Hg3GeSe2F6 in P-3m1, no. 164 by r2SCAN+rVV10 shifted to the HSE06 gap -> onset of direct absorption at 1 per μm 4.13 eV, calculated onset above band gap 0.38 eV, onset of direct absorption at 10 per μm 4.20 eV, direct absorption at 589 nm 0.00 per μm, efficiency of an ideal solar cell 0.5 μm thick by direct absorption 0.0 %
KRu2O8 in C2/m, no. 12, 99Ru Mössbauer spectroscopy by r²SCAN -> isomer shift against Ru metal (Ru) 0.92 mm/s, quadrupole coupling (Ru) -0.21 mm/s, field gradient Vzz (Ru) -2.70 ×10²¹ V/m², field gradient's asymmetry (Ru) 0.27
CdFeCr4S8 in F-43m, no. 216 by r²SCAN -> magnetic moment 0.6 μB per atom
PbZnIn2Br6 in R-3, no. 148 by r2SCAN+rVV10 -> volume 32 Å³ per atom
Sr6Pd5O15 in C2, no. 5 by HSE06 -> calculated band gap 2.5 eV
CmSb3O9 in Cmcm, no. 63 by r2SCAN shifted to the HSE06 gap -> onset of direct absorption at 1 per μm 4.21 eV, calculated onset above band gap 0.86 eV, onset of direct absorption at 10 per μm 5.03 eV, direct absorption at 589 nm 0.00 per μm, efficiency of an ideal solar cell 0.5 μm thick by direct absorption 0.2 %
Na15SnGe8P in Cmcm, no. 63 by r²SCAN -> formation energy -0.3 eV per atom
KHgInCl6 in P-31c, no. 163 by r2SCAN+rVV10 -> hole mass (in the ab plane) 7.2 m_e